DFT results

According to revPBE, the TaNbAsP(100) surface (space group No. 44) (10.0 Å thick film) has a vacuum work function of 4.50 eV.
According to r²SCAN, the B20 NiSi(001) surface (9.0 Å thick film) has a vacuum work function of 4.80 eV. Experiment gives NiSi (Pnma) a work function of 4.82 eV.
At the r²SCAN level, the Y₃Au₂(100) surface (space group No. 127) (12.1 Å thick film) shows a vacuum work function of 3.51 eV.
At the rev-vdW-DF2 level, the HfTi₃N₂(010) surface (space group No. 38) (10.4 Å thick film) shows a vacuum work function of 3.67 eV.
According to GGA-PBE, the CoCuSi₄(112̄0) surface (space group No. 166) (7.7 Å thick film) has a vacuum work function of 4.52 eV.
At the HSE06+D3(BJ)-ATM level, the (001) surface of SrSi2 (space group P4332) (6.5 Å film) shows a vacuum work function of 3.53 eV.
At the LDA level, a (001)-cut slab of ScN (~9 Å thick, outermost Sc replaced by Y) shows a vacuum work function of 2.56 eV.
At the GGA-PBEsol level, the (10-10) surface of hcp Pd (space group P63/mmc) (14.1 Å film) shows a vacuum work function of 5.34 eV. As measured, Pd (Fm-3m) has a work function of 4.99 eV (Richardson value, thermionic emission).